DFT results

BaPdAg (space group C2/m) | r2SCAN meta-GGA | formation energy from the elements -0.4 eV per atom
Ru2Ir3 (space group No. 15) | r2SCAN meta-GGA | formation energy from the elements 0.0 eV per atom